Compound	Space group	Case	Theory	Remark	Result
indium gallium zinc oxide (InGaZnO$_4$)	P2/m	hafnium on the indium site paired with interstitial oxygen, 0 charge state, spin state 1/2, on the indium site having 6 bonds to oxygen averaging 2.19 Å, symmetry close to Cs, gallium and zinc arranged in rows	HSE06 hybrid DFT	this charge is never the stable one	sum of Ga atomic spin populations 0.00 electrons; sum of Hf atomic spin populations -0.02 electrons; sum of In atomic spin populations -0.01 electrons; sum of O atomic spin populations 1.03 electrons; sum of Zn atomic spin populations -0.01 electrons
wurtzite GaN	P63mc	interstitial N, charge +1, spin 1, about Cs symmetry	HSE06 hybrid DFT	-	sum of Ga atomic spin populations 0.15 electrons; sum of N atomic spin populations 1.85 electrons